Calculated properties

We ran DD-PBE0 on HSE06 geometries on a defect pair of C at the O position and an interstitial Cu atom in quartz (SiO₂) (#154) (charge 0, spin 1/2, about C1 symmetry, nucleus: Cu with 1 C at 1.82 Å and 1 O at 1.94 Å, part of the defect, 1.82 Å from the atom with the most spin) (remark: not checked against measurements) and found that its quadrupole coupling eQVzz/h of ⁶³Cu is 71.6 MHz.

We ran DD-PBE0 on HSE06 geometries on a defect pair of a substitutional Zn impurity and an interstitial Cu atom in diamond cubic Si (charge 0, spin 1/2, about Cs symmetry, nucleus: Cu with 1 Zn at 2.32 Å and 7 Si at 2.52 to 2.89 Å, part of the defect, 2.53 Å from the atom with the most spin) (remark: not checked against measurements; the sign means little, as η is near 1) and found that its quadrupole coupling eQVzz/h of ⁶³Cu is -8.23 MHz.